Computed values

| compound | space group | case | theory | remark | core energy above that of the lowest structure in r2SCAN [eV/Å] |
|---|---|---|---|---|---|
| InN | P6_3mc | TED, Burgers vector 1/3⟨11-20⟩, line along [0001], glide plane (1-100), core structure: 5/7 ring, dipole array with cores 19 Å apart | r²SCAN | this method missed its lab check; the cell has little or no gap, so it may not be converged | 0.012 |